Simulation summary

Calculations on Se on Si's site at the coherent twin boundary on (111) in cubic Si (Fd-3m, #227) (charge 0, relative to its site in the bulk) with r²SCAN (VASP) (remark: not checked against measurements) yield an E_site at d = 1.2 Å from the fault center (hexagonal layer) of 0.026 eV, a relative energy of the site with local cubic stacking at a distance of 2.0 Å from the middle of the fault of -0.141 eV, a relative energy of the site with local cubic stacking at a distance of 4.3 Å from the middle of the fault of 0.055 eV, a relative energy of the site with local cubic stacking at a distance of 5.1 Å from the middle of the fault of 0.027 eV and a relative energy of the site with local cubic stacking at a distance of 7.5 Å from the middle of the fault of -0.001 eV.
With r²SCAN-D4/SMD//B3LYP-D4, we obtain for the Si(OSiH3)F2-OSiH3 + 2 HF reaction (aqueous, Si-O cleavage, SiO2 cluster model) (3 further explicit waters, etchant at 1 mol/L, its parts already together, associative path) (remark: this method missed its lab check; in ωB97M-V/SMD it lies below a neighboring minimum, so is no barrier from that side) a Gibbs free energy of TS2 (2 H transfers) relative to the separated reactants at 25 °C of 32.6 kJ/mol.
Calculations on an In atom (bonded to 6 O; 3.96 Å from the defect) at interstitial H (charge +1; as a hydroxyl; nearest metals Zn at 2.5 Å, Zn at 2.5 Å, In at 2.7 Å, Zn at 2.7 Å and In at 3.0 Å) in amorphous In-Ga-Zn oxide (In:Ga:Zn = 2:1:3) with DFT-r2SCAN (remark: not checked against measurements; a learned potential made the glass; without the cell's charged background, about 0.2 eV higher per unit of positive charge; with the core hole its sign may differ) yield an In 1s binding energy shift in the initial-state approximation, relative to the In mean in the pristine film of 0.25 eV and an initial-state In 1s core-level shift (CLS) from the same atom's binding energy in the pristine structure of -0.02 eV.
Calculations on CF3I → CF2I + F (gas phase) with PBE0-D3(BJ)//ωB97X-D3(BJ) (remark: not checked against measurements) yield a bond dissociation energy D_0 of 4.98 eV.
With DFT-HSE06, we obtain for Cl on N's site in wurtzite GaN (P63mc) (in its lowest form at each charge) (remark: not checked against measurements) a relaxation volume in charge state +2 with the Fermi level at the valence band maximum of 14.7 Å^3, a relaxation volume in charge state +2 with the Fermi level at the conduction band minimum of 26.9 Å^3, a dE_f/dε_∥ ((001) biaxial strain, tension positive, charge state +2, EF = E_VBM) of -330 meV/% and a strain derivative of the defect formation energy under uniaxial tension along [100], charge state +2, Fermi level at the VBM of -112 meV/%.
With a mean-field microkinetic model on rev-vdW-DF2 (worse than guessing on published processes), we obtain for thermal ALD of RuAl on Al-terminated RuAl(100) from Ru(acac)2(CO)2, then Al(CH3CH(CH2)CH3)3 (doses: 10 Pa for 2 s then 100 Pa for 10 s, with 5 s purges, acac: acetylacetonate) (remark: this model missed its lab check; the model has no sink for the precursor's carbon, so any that stays limits growth; the cycles deposit an excess of the co-reactant's metal, off the film's composition, with solid Al2O3 favoured; the co-reactant alone keeps depositing its own metal) a net Al gain per ALD cycle at a substrate temperature of 400 °C of 1.5e+06 atoms/nm² and a net Ru gain per ALD cycle at a substrate temperature of 400 °C of 0.16 atoms/nm².
With r²SCAN ΔSCF on r²SCAN+rVV10 geometries, we obtain for an F atom (bonded to B, and to Ti of the surface; one of 2 alike) of intact adsorbed BF3 on clean C54-TiSi2(001) (coverage 0.64 per nm²) (remark: not checked against measurements; the thin slab distorts; the surface is metastable, as it has a lower form) a BE(F 1s) + Φ(adsorbate-free surface) − BE(F 1s, F bonded to B in BF3 gas) of -4.87 eV, a ΔBE_initial(F 1s) vs. F bonded to B in BF3(g), with Φ of the adsorbate-free surface added of -1.07 eV and a final-state contribution to the F 1s core-level shift relative to F bonded to B in gas-phase BF3, with the work function of the adsorbate-free surface added of -3.80 eV.
Calculations on tetragonal HfO2 (P42/nmc) (clamped to the polar phase's (011) plane at 0% biaxial strain, in its own lowest orientation) with HSE06 on r²SCAN+rVV10 geometries (remark: the same calculation in r2SCAN+rVV10 missed its lab check) yield a relative energy with respect to the ferroelectric Pca2_1 film of 79.5 meV per formula unit.
Calculations on the reaction Sn(NH3)* + 4 F* → Sn vacancy + SnF4(NH3)(g) at a top Sn atom (originally bonded to 6 F) on SnF4(001) facet (1.65 nm² cell) with r²SCAN+rVV10 (remark: not checked against measurements) yield a desorption energy (E_des) of the etch product of 4.67 eV.
With DFT-r2SCAN, we obtain for Al on Ga's site next to interstitial O in InGaZnO4 (P2/m) (Ga and Zn ordered in rows, charge -2) a net Bader charge of one oxygen atom located 3.0 Å from the center of the defect, for the lower-valued of 2 kinds of site there of -1.44 e, a partial charge q from Bader analysis of one O atom 3.0 Å away from the defect center, the higher in signed value of 2 types there of -1.31 e, an average Bader charge of 2 O atoms 3.2 Å from the defect center (lower-valued of 2 types at that distance) of -1.42 e, a partial charge q from Bader analysis of one O atom 3.2 Å away from the defect center, the higher in signed value of 2 types there of -1.30 e, a mean Bader charge on 2 O atoms at 3.7 Å from the defect centre of -1.31 e and a Bader charge of one Zn atom 3.8 Å from the defect center of 1.36 e.
With transition-state theory on r²SCAN+rVV10, we obtain for MoO2Cl2 adsorbed on a full inhibitor layer of 2,2,6,6-tetramethyl-3,5-heptanedione (enol) (bound by Hthd + NH2* → C11H19O2* + NH3; 1.7 per nm²), less one molecule per cell, on a-Si3N4 with 4.3 NH2/nm² and 4.3 NH/nm² (1.16 nm² cell, gas at 10 Pa) (remark: not checked against measurements; one patch of a glass that a learned potential made; the reference layer relaxed to a lower form; the slab has a lower form; with estimated vibrations) a lg θeq for molecular adsorption at 400 °C, with no reactions considered of -5.0.
Calculations on the reaction CH2CH* → C2H2* + H* on Ru(10-11) with harmonic transition-state theory on RPBE//rev-vdW-DF2 yield a base-10 logarithm of the forward reaction rate constant in s⁻¹ at 200 °C of 11.9, a base-10 logarithm of the forward reaction rate constant in s⁻¹ at 300 °C of 12.1, a base-10 logarithm of the forward reaction rate constant in s⁻¹ at 400 °C of 12.3 and a log10(k_rev/s⁻¹) at 300 °C, per site at unit coverages of 6.5.
With scalar-relativistic r²SCAN, we obtain for the isolated neutral I–Bi diatomic system (lowest electronic state found, the interaction energy over the bare nuclei's repulsion) (remark: not checked against measurements; lacks spin-orbit coupling, which matters here) a φ(r = 2 Å) of 0.000188, a φ(r = 2.2 Å) of 3.42e-05, a φ(r = 2.4 Å) of -4.92e-05 and a φ(r = 2.6 Å) of -8.99e-05.
Calculations on a free-standing (100) film of 8 cation layers cut from α-PbO2-type (Pbcn) TiO2 (indexed on a 4.5 × 5.5 × 4.9 Å cell, bare) with r²SCAN+rVV10 (remark: not checked against measurements) yield a σ_surf along the 4.88 Å cell vector (tension-positive convention) of -5.74 N/m, a diagonal component of the surface stress tensor perpendicular to the 4.88 Å lattice vector (tension taken as positive) of -1.19 N/m and an absolute shear surface stress along the 4.88 Å lattice vector of 0.00 N/m.
Calculations on Ag_3 on TiN(111):O, with O in all sites of the next N layer (lowest heaped or upright form) with r²SCAN+rVV10 (remark: an idealized termination) yield a shortest Ag-Ag bond length in the cluster of 2.61 Å, a shortest distance to a surface O atom of 2.27 Å, a Q_Bader of the cluster of 0.79 e, a Σm_Hirshfeld over the cluster atoms (spin only) of 0.0 Bohr magnetons and an E_adh, frozen free-cluster reference (positive = bound) of 2.76 eV.
With transition-state theory on r²SCAN+rVV10, we obtain for MoCl5 adsorbed on a full inhibitor layer of trimethoxy(propyl)silane (bound by Si(nPr)(OMe)3 → SiC6H15O3* + ½ H2; 1.8 per nm²) on bare Pt(111) surface (1.67 nm² cell) (remark: not checked against measurements; it binds more strongly between the inhibitors; the adsorbed precursor is ionized, so this holds only at about one per cell; with estimated vibrations) an activation energy of non-dissociative desorption at 400 °C (Arrhenius) of 1.39 eV, a log10(A_des / s⁻¹) for molecular desorption at 400 °C of 16.8, a lg(k_des/s⁻¹), molecular desorption, T = 250 °C of 3.4, a lg(k_des/s⁻¹), molecular desorption, T = 400 °C of 6.5 and a lg(k_des/s⁻¹), molecular desorption, T = 550 °C of 8.3.